Calculated properties

CsCl-type YTl by PBEsol -> Allen–Dynes logarithmic average frequency 7.6 meV, twice the first moment of the Eliashberg function α²F(ω) 32 meV²
LiCoSi in P4/nmm by PBEsol -> Allen–Dynes logarithmic average frequency 21.9 meV, twice the first moment of the Eliashberg function α²F(ω) 167 meV²
Ba2CuS2Cl2 in I4/mmm by PBEsol -> Allen–Dynes logarithmic average frequency 14.5 meV, twice the first moment of the Eliashberg function α²F(ω) 134 meV²
Ta3GaB4 in P-6m2 by PBEsol -> Allen–Dynes logarithmic average frequency 26.8 meV, defect-free London length λL 39 nm, intrinsic coherence length ξ0 1565 nm, twice the first moment of the Eliashberg function α²F(ω) 822 meV²
Ba2SnSb2 in Immm by PBEsol -> Allen–Dynes logarithmic average frequency 8.2 meV, defect-free London length λL 82 nm, intrinsic coherence length ξ0 147 nm, superconducting gap variation over the Fermi surface 35 %, twice the first moment of the Eliashberg function α²F(ω) 64 meV²
BaRhIrAs2 in I-4m2 by PBEsol -> Allen–Dynes logarithmic average frequency 12.1 meV, defect-free London length λL 59 nm, intrinsic coherence length ξ0 361 nm, superconducting gap variation over the Fermi surface 42 %, twice the first moment of the Eliashberg function α²F(ω) 125 meV²
Nb3N4 in P-6m2 by PBEsol -> Allen–Dynes logarithmic average frequency 32.9 meV, defect-free London length λL 100 nm, intrinsic coherence length ξ0 26 nm, superconducting gap variation over the Fermi surface 61 %, twice the first moment of the Eliashberg function α²F(ω) 1106 meV²
Y2B3C5 in Amm2 by PBEsol -> Allen–Dynes logarithmic average frequency 36.5 meV, defect-free London length λL 46 nm, intrinsic coherence length ξ0 173 nm, superconducting gap variation over the Fermi surface 55 %, twice the first moment of the Eliashberg function α²F(ω) 1482 meV²
Zr2TiAlH in P4/mmm by PBEsol -> Allen–Dynes logarithmic average frequency 18.9 meV, defect-free London length λL 68 nm, intrinsic coherence length ξ0 85 nm, superconducting gap variation over the Fermi surface 41 %, twice the first moment of the Eliashberg function α²F(ω) 374 meV²
Cu3ZrSe4 in P-43m by PBEsol -> Allen–Dynes logarithmic average frequency 11.4 meV, defect-free London length λL 99 nm, intrinsic coherence length ξ0 1886 nm, twice the first moment of the Eliashberg function α²F(ω) 105 meV²
CuTlInGa3 in P4/nmm by PBEsol -> Allen–Dynes logarithmic average frequency 6.2 meV, defect-free London length λL 38 nm, intrinsic coherence length ξ0 366 nm, superconducting gap variation over the Fermi surface 42 %, twice the first moment of the Eliashberg function α²F(ω) 85 meV²
TiTaRu2 in R-3m by r2SCAN -> Allen–Dynes logarithmic average frequency 16.1 meV, r2SCAN London penetration depth λL in the clean limit 57 nm, clean-limit coherence length (r2SCAN) 33 nm, r2SCAN superconducting gap anisotropy on the Fermi surface 54 %, λ⟨ω²⟩ (r2SCAN) 283 meV²
TiBe2B2 in P-3m1 by r2SCAN -> Allen–Dynes logarithmic average frequency 45.4 meV, r2SCAN London penetration depth λL in the clean limit 35 nm, clean-limit coherence length (r2SCAN) 89 nm, r2SCAN superconducting gap anisotropy on the Fermi surface 13 %, λ⟨ω²⟩ (r2SCAN) 1673 meV²
ZrTiTlC in P-3m1 by PBEsol -> Allen–Dynes logarithmic average frequency 23.8 meV, twice the first moment of the Eliashberg function α²F(ω) 185 meV²
Ac3Th in P4/mmm by PBEsol -> Allen–Dynes logarithmic average frequency 6.5 meV, defect-free London length λL 68 nm, intrinsic coherence length ξ0 30 nm, superconducting gap variation over the Fermi surface 15 %, twice the first moment of the Eliashberg function α²F(ω) 64 meV²
AgAu3Bi2 in R-3m by PBEsol -> Allen–Dynes logarithmic average frequency 5.6 meV, defect-free London length λL 54 nm, intrinsic coherence length ξ0 1707 nm, twice the first moment of the Eliashberg function α²F(ω) 23 meV²